C<sub>12</sub>H<sub>13</sub>NO<sub>3</sub>S (space group P2<sub>1</sub>, #4); r2SCAN+rVV10; heat of formation: -0.24 eV atom⁻¹
LuTiO<sub>3</sub> (space group Cc, #9); r2SCAN+U; heat of formation: -3.54 eV atom⁻¹
CuInZrSe<sub>3</sub> (space group P2<sub>1</sub>/m, #11); r2SCAN meta-GGA; heat of formation: -0.95 eV atom⁻¹
NaCeMoO<sub>4</sub> (space group Imma, #74); r2SCAN+U; heat of formation: -2.63 eV atom⁻¹
Sr<sub>2</sub>Pd<sub>3</sub>Ga<sub>5</sub> (space group Ibam, #72); r2SCAN meta-GGA; heat of formation: -0.70 eV atom⁻¹
Cs<sub>6</sub>SrI<sub>8</sub> (space group R-3, #148); r2SCAN+rVV10; heat of formation: -1.81 eV atom⁻¹
Ta<sub>4</sub>In (space group C2/m, #12); r2SCAN meta-GGA; heat of formation: 0.04 eV atom⁻¹
RhPdZnSn (space group I-4m2, #119); r2SCAN meta-GGA; heat of formation: -0.47 eV atom⁻¹
Fr3IrH6 (space group Fm-3m); r2SCAN meta-GGA; heat of formation: -0.39 eV atom⁻¹
Y<sub>6</sub>C<sub>3</sub>Te<sub>2</sub> (space group C2/m, #12); r2SCAN meta-GGA; heat of formation: -0.92 eV atom⁻¹
CdAtBr (space group P2<sub>1</sub>/m, #11); r2SCAN+rVV10; heat of formation: -0.77 eV atom⁻¹
VCr2Ru (space group F-43m); r2SCAN meta-GGA; heat of formation: -0.07 eV atom⁻¹
BiInSn<sub>2</sub>Te<sub>5</sub> (space group Cmc2<sub>1</sub>, #36); r2SCAN+rVV10; heat of formation: -0.28 eV atom⁻¹
CaPd<sub>3</sub>Ge<sub>2</sub> (space group C2/m, #12); r2SCAN meta-GGA; heat of formation: -0.71 eV atom⁻¹
Hf<sub>6</sub>NiAs<sub>2</sub> (space group P-62m, #189); r2SCAN meta-GGA; heat of formation: -0.74 eV atom⁻¹
Cm<sub>2</sub>SeS (space group R-3m, #166); r2SCAN meta-GGA; heat of formation: -2.03 eV atom⁻¹
C<sub>9</sub>H<sub>7</sub>FO<sub>4</sub> (space group P-1, #2); r2SCAN+rVV10; heat of formation: -0.50 eV atom⁻¹
Ba<sub>3</sub>As<sub>2</sub>O<sub>6</sub> (space group P-1, #2); r2SCAN meta-GGA; heat of formation: -2.45 eV atom⁻¹
NiRh<sub>4</sub>Pt<sub>3</sub> (space group I4/mmm, #139); r2SCAN meta-GGA; heat of formation: -0.03 eV atom⁻¹
MnAuZn (space group P-62m, #189); r2SCAN meta-GGA; heat of formation: -0.25 eV atom⁻¹
Ce3Pt3In2Sn (space group Amm2); r2SCAN meta-GGA; heat of formation: -1.09 eV atom⁻¹
CsOsNbO<sub>6</sub> (space group Imma, #74); r2SCAN meta-GGA; heat of formation: -2.03 eV atom⁻¹
V2Ni3B2 (space group Cmmm); r2SCAN meta-GGA; heat of formation: -0.45 eV atom⁻¹
ScPt<sub>7</sub>P<sub>2</sub> (space group I4/mmm, #139); r2SCAN meta-GGA; heat of formation: -0.73 eV atom⁻¹
CuPd<sub>3</sub>Se<sub>6</sub> (space group R3, #146); r2SCAN meta-GGA; heat of formation: -0.24 eV atom⁻¹
IrPtGe<sub>2</sub> (space group Pmn2<sub>1</sub>, #31); r2SCAN meta-GGA; heat of formation: -0.45 eV atom⁻¹
Y<sub>3</sub>Zn<sub>8</sub>In (space group R3m, #160); r2SCAN meta-GGA; heat of formation: -0.31 eV atom⁻¹
CsCe<sub>2</sub>(PO<sub>4</sub>)<sub>3</sub> (space group R-3c, #167); r2SCAN meta-GGA; heat of formation: -2.91 eV atom⁻¹
Ag<sub>2</sub>(BF<sub>4</sub>)F<sub>2</sub> (space group Pmc2<sub>1</sub>, #26); r2SCAN meta-GGA; heat of formation: -2.08 eV atom⁻¹
Mn<sub>2</sub>Rh<sub>6</sub>B (space group Fm-3m, #225); r2SCAN meta-GGA; heat of formation: -0.32 eV atom⁻¹
Cs<sub>2</sub>OsCl<sub>2</sub>F<sub>4</sub> (space group Fmmm, #69); r2SCAN+rVV10; heat of formation: -2.23 eV atom⁻¹
Y5AsP4 (space group Immm); r2SCAN meta-GGA; heat of formation: -1.86 eV atom⁻¹